First-principles data

Au1 Mn1 O3 (P2_1/m, #11) by r2SCAN+U shifted to the HSE06 gap → refractive index at 589 nm (at 41° from a) 2.19, refractive index at 589 nm (at 48° from c) 2.60, refractive index at 589 nm (along b) 2.61